At the r²SCAN level, a (10-10)-oriented surface of Y3NiIn5 in P-62m, No. 189 (19.1 Å thick layer) shows a surface formation energy of 1.00 J m-2.
At the mBEEF level, the (10-10) surface of La6In2Al in P-62m (7.3 Å film) (remark: doubtful: it includes the strain energy of another functional's geometry) shows a surface formation energy of 0.80 J m-2.
At the HSE12s level, a (100)-oriented surface of ScNi2Al2 in P4/nmm, No. 129 (5.7 Å thick layer) (remark: doubtful: it includes the strain energy of another functional's geometry) shows a surface formation energy of 1.76 J m-2.
At the r²SCAN level, a (100)-oriented surface of CaPt2AlSi in P4/nmm, No. 129 (8.3 Å thick layer) shows a surface formation energy of 1.18 J m-2.
At the r²SCAN+D3(BJ)-ATM level, a (010)-oriented surface of Pd6Cu5Ge in Cmmm, No. 65 (12.6 Å thick layer) (remark: doubtful: it includes the strain energy of another functional's geometry) shows a surface formation energy of 1.85 J m-2.
According to GGA-PBEsol, the (001) surface of Hf2CuSi4 in Cmcm (9.1 Å film) has a surface formation energy of 2.06 J m-2.
At the HISS level, the (100) surface of CoGe2 in C2/m (14.4 Å film) (remark: doubtful: it includes the strain energy of another functional's geometry) shows a surface formation energy of 1.23 J m-2.
According to vdW-DF2, the (100) surface of CdHg2SSe2 in Cmc21 (12.8 Å film) (remark: doubtful: it includes the strain energy of another functional's geometry) has a surface formation energy of 0.19 J m-2.
According to LDA+U, a (001)-oriented surface of Ca2ZnO3 in Immm, No. 71 (14.5 Å thick layer) has a surface formation energy of 1.60 J m-2.
According to r²SCAN, the (100) surface of Be3ZnO4 in I-42m (4.0 Å film) has a surface formation energy of 3.10 J m-2.
At the vdW-DF3-opt2 level, a (110)-oriented surface of AuSnBi in F-43m, No. 216 (12.1 Å thick layer) (remark: doubtful: it includes the strain energy of another functional's geometry) shows a surface formation energy of 0.57 J m-2.
According to r²SCAN+rVV10, a (110)-oriented surface of MoNiCu2 in P4mm, No. 99 (9.1 Å thick layer) has a surface formation energy of 2.67 J m-2.